First-principles data

Calculations on neutral V_{Ge} (site 2 of 2) in rhombohedral GeSi₅ (space group No. 146) (silicon-rich, 48 atoms/cell) with DFT-LDA (remark: doubtful: it includes the strain energy of another functional's geometry) yield a formation energy E_f of 3.57 eV.
Calculations on neutral V_{N} (next to 3 Y and 3 Zr) in triclinic Zr₂Y₂N₃ (space group No. 2) (35 atoms per supercell, pure elements as reference) with DFT (PBEsol) yield a formation energy E_f of 4.43 eV.
Calculations on a neutral H vacancy in CsRbHCl (space group R3m) (28-atom cell, from the pure elements) with r2SCAN meta-GGA yield a formation energy E_f of 0.87 eV.
Calculations on neutral V_{Pt} in tetragonal Cu₉Pd₂Pt (space group No. 123) (48 atoms per supercell, pure elements as reference) with PET-OMat-S (machine-learned potential) yield a formation energy E_f of 1.81 eV.
With PET-OMat-S (machine-learned potential), we obtain for neutral V_{S} (6-fold site) in monoclinic NiScLaS₃ (space group No. 11) (24 atoms per supercell, pure elements as reference) a formation energy E_f of 3.97 eV.
Calculations on neutral Heᵢ in tetragonal CoTa₄Si (space group No. 124) (24 atoms per supercell, pure elements as reference) with r2SCAN+SOC (remark: doubtful: it includes the strain energy of another functional's geometry) yield a formation energy E_f of 3.93 eV.
Calculations on neutral V_{Ti} in orthorhombic Rh₅Ti₂Si (space group No. 55) (32 atoms per supercell, pure elements as reference) with r2SCAN meta-GGA yield a formation energy E_f of 3.90 eV.
With SCAN+rVV10, we obtain for a neutral Te-on-Se antisite in Pb7S2Se2Te3 (space group C2/m) (42-atom cell, from the pure elements) (remark: doubtful: it includes the strain energy of another functional's geometry) a formation energy E_f of 0.41 eV.
Calculations on neutral V_{Pt} in cubic AuPtCa₂ (space group No. 225) (32 atoms per supercell, pure elements as reference) with DFT (PBEsol) yield a formation energy E_f of 1.34 eV.
Calculations on neutral V_{As} (9-fold site) in hexagonal Rh₆ScAs₄ (space group No. 187) (33 atoms per supercell, pure elements as reference) with r2SCAN meta-GGA yield a formation energy E_f of 2.63 eV.
With DFT (PBEsol), we obtain for a neutral Te-on-Pb antisite (site 1 of 5) in Pb5CdSe3Te3 (space group Pmm2) (24-atom cell, from the pure elements) a formation energy E_f of 1.85 eV.
With PET-OMat-S (machine-learned potential), we obtain for a neutral Ru-on-Cu antisite (site 2 of 4) in RuNiCu4Al6 (space group P4mm) (48-atom cell, from the pure elements) a formation energy E_f of -1.67 eV.
Calculations on a neutral S vacancy (site 4 of 4) in MnS2 (space group Pm) (24-atom cell, Mn-rich) with vdW-DF2 (remark: doubtful: it includes the strain energy of another functional's geometry) yield a formation energy E_f of 0.20 eV.
Calculations on neutral Hᵢ in hexagonal SnAgAu₆ (space group No. 187) (24 atoms per supercell, pure elements as reference) with DFT (PBEsol) yield a formation energy E_f of 0.75 eV.
Calculations on neutral Cᵢ in tetragonal GaCuPd₆ (space group No. 123) (32 atoms per supercell, pure elements as reference) with r2SCAN meta-GGA yield a formation energy E_f of 1.66 eV.
With MS-PBEl, we obtain for neutral Zr_{Cu} in cubic CuNi₄Zr (space group No. 216) (24 atoms per supercell, pure elements as reference) (remark: doubtful: it includes the strain energy of another functional's geometry) a formation energy E_f of -0.46 eV.
Calculations on neutral V_{Se} in a sheet of bismuth selenobromide (36 atoms per supercell, pure elements as reference) with MACE-MPA-0 (machine-learned potential) yield a formation energy E_f of 2.22 eV.
Calculations on neutral V_{Ba} in rhombohedral Ag₃BaTe₃ (space group No. 148) (28 atoms per supercell, pure elements as reference) with r2SCAN meta-GGA yield a formation energy E_f of 5.15 eV.
With DFT (PBEsol), we obtain for neutral Pt_{Ni} (site 3 of 3) in orthorhombic Ni₅Pt₆Mo (space group No. 65) (36 atoms per supercell, pure elements as reference) a formation energy E_f of 0.24 eV.
With optB86b-vdW, we obtain for a neutral Ir vacancy (site 2 of 2) in Ti6Ir7Al16 (space group Fm-3m) (29-atom cell, from the pure elements) (remark: doubtful: it includes the strain energy of another functional's geometry) a formation energy E_f of 3.39 eV.
With DFT (PBEsol), we obtain for neutral Cᵢ in cubic Zn₃Mo (space group No. 221) (zinc-rich, 32 atoms/cell) a formation energy E_f of 1.61 eV.
Calculations on neutral V_{Hf} (site 2 of 2) in rhombohedral ZrHf₂N₂ (space group No. 160) (35 atoms per supercell, pure elements as reference) with PET-OMat-S (machine-learned potential) yield a formation energy E_f of 2.55 eV.
With PET-MAD-S 1.6 (machine-learned potential), we obtain for neutral Sn_{Si} (next to 2 Ge, 1 Si and 1 Sn) in triclinic Sn₅Ge₃Si₆ (space group No. 1) (28 atoms per supercell, pure elements as reference) a formation energy E_f of -0.02 eV.
Calculations on neutral Mg_{Pd} (12-fold site) in tetragonal GaPd₅Mg (space group No. 123) (28 atoms per supercell, pure elements as reference) with HSE06 hybrid DFT (remark: doubtful: it includes the strain energy of another functional's geometry) yield a formation energy E_f of -1.31 eV.